Calculations on sodium incorporated on the lithium sublattice (NaLi) in Li4SeO5 (C2/c, monoclinic) (8f site at (0.11, 0.17, 0.44), most favorable growth conditions for the defect) with r²SCAN with HSE06 band edges yield a formation energy in the 0 charge state with the Fermi level at the valence band maximum of 0.53 eV and a formation energy in the -2 charge state with the Fermi level at the valence band maximum of 10.88 eV. With r²SCAN+rVV10 with HSE06 band edges, we obtain for antisite indium on the phosphorus sublattice (InP) in Sr3In2P4 (Pnnm, orthorhombic) (4g site at (0.25, 0.83, 0), under growth conditions most favorable to the defect) a formation energy in the +4 charge state with the Fermi level at the valence band maximum of 1.51 eV, a formation energy in the +3 charge state with the Fermi level at the valence band maximum of 1.49 eV, a formation energy in the +2 charge state with the Fermi level at the valence band maximum of 1.46 eV, a formation energy in the +1 charge state with the Fermi level at the valence band maximum of 1.47 eV, a formation energy in the 0 charge state with the Fermi level at the valence band maximum of 1.87 eV and a formation energy in the -1 charge state with the Fermi level at the valence band maximum of 2.60 eV. Calculations on antisite tellurium on the selenium sublattice (TeSe) in Ge2TeSe (R3m, rhombohedral) (at the chemical potential limit most favorable to the defect) with r²SCAN+rVV10 with HSE06 band edges (remark: further charges may be stable) yield a formation energy in the 0 charge state with the Fermi level at the valence band maximum of -0.09 eV and a formation energy in the -2 charge state with the Fermi level at the valence band maximum of 0.56 eV. With r²SCAN with HSE06 band edges, we obtain for an iridium vacancy (VIr) in ternary skutterudite Ge3Ir2S3 (R-3, rhombohedral) (18f site at (0.0, 0.5, 0.75), most favorable growth conditions for the defect) (remark: further charges may be stable) a formation energy in the 0 charge state with the Fermi level at the valence band maximum of 2.61 eV, a formation energy in the -1 charge state with the Fermi level at the valence band maximum of 2.88 eV, a formation energy in the -2 charge state with the Fermi level at the valence band maximum of 3.73 eV and a formation energy in the -3 charge state with the Fermi level at the valence band maximum of 4.67 eV. Calculations on lead incorporated on the bismuth sublattice (Pb_Bi) in tetragonal scheelite BiVO4 (at the chemical potential limit most favorable to the defect) with r²SCAN with HSE06 band edges yield a formation energy in the +1 charge state with the Fermi level at the valence band maximum of 0.21 eV, a formation energy in the 0 charge state with the Fermi level at the valence band maximum of 1.26 eV and a formation energy in the -1 charge state with the Fermi level at the valence band maximum of 2.06 eV. With r²SCAN+rVV10 with HSE06 band edges, we obtain for fluorine incorporated on the sulfur sublattice (FS) in Pt2SnS6 (C2/m, monoclinic) (most favourable growth environment for this defect, position 4i, (x, y, z) = (0.33, 0, 0.9)) a formation energy in the +1 charge state with the Fermi level at the valence band maximum of 0.13 eV, a formation energy in the 0 charge state with the Fermi level at the valence band maximum of 1.09 eV and a formation energy in the -1 charge state with the Fermi level at the valence band maximum of 2.84 eV. Calculations on C on O's site in 2H-YCuO2 (P63/mmc) (in the growth that favours it most) with r²SCAN with HSE06 band edges (remark: further charges may be stable) yield a formation energy in the 0 charge state with the Fermi level at the valence band maximum of 8.48 eV, a formation energy in the -1 charge state with the Fermi level at the valence band maximum of 10.69 eV and a formation energy in the -2 charge state with the Fermi level at the valence band maximum of 13.63 eV. With r²SCAN with HSE06 band edges, we obtain for nickel at an interstitial site (Ni_i) in 4H-SiC (at the chemical potential limit most favorable to the defect) (remark: further charges may be stable) a formation energy in the +2 charge state with the Fermi level at the valence band maximum of 3.29 eV, a formation energy in the +1 charge state with the Fermi level at the valence band maximum of 3.59 eV and a formation energy in the 0 charge state with the Fermi level at the valence band maximum of 4.29 eV.